isolated neutral Sc–Pt atom pair, screened-to-unscreened ratio of the internuclear potential, for the lowest state found by scalar-relativistic r2SCAN (remark: not checked against measurements; lacks spin-orbit coupling, which matters here) → interatomic screening function at 1 Å separation 0.00600, interatomic screening function at 1.1 Å separation 0.00400, interatomic screening function at 1.2 Å separation 0.00261, interatomic screening function at 1.3 Å separation 0.00164, interatomic screening function at 1.4 Å separation 0.000952, interatomic screening function at 1.5 Å separation 0.000468
gaseous OsOCl2, name: dichlorooxoosmium by CCSD(T)//ωB97X-D3(BJ) (remark: not checked against measurements) → vertical ionization energy 9.25 eV, AIE 9.19 eV, EA_v 1.97 eV, adiabatic electron affinity Eea 2.36 eV, vertical detachment energy of the anion 2.52 eV
acetic acid adsorbed on bare α-Al2O3(0001), coverage 0.73 × 10¹⁴ cm⁻², molecular state by rev-vdW-DF2//r2SCAN+rVV10 (remark: at best metastable, as a reacted form is lower in r2SCAN+rVV10) → adsorbate binding energy Eb (more negative = stronger binding) -1.51 eV
a-InGaZnO₄ (low density, 5.24 g/cc), O atom (bonded to 3 Ga; 3.21 Å from the defect) at interstitial H (charge +1; as a hydroxyl; nearest metals Ga at 2.3 Å, Zn at 2.5 Å, In at 2.6 Å, Ga at 2.8 Å and Zn at 3.4 Å) by LAK on r2SCAN geometries (remark: such values missed their lab check; a learned potential made the glass; includes a lasting rearrangement of the glass) → C_Q (e²qQ/h) of ¹⁷O 4.39 MHz